[SCAN] ZrTaW2Si8 in C222 (remark: doubtful: it includes the strain energy of another functional's geometry): mixing energy relative to ZrWSi4 and TaWSi4 in the F222 structure = 1.816 meV per atom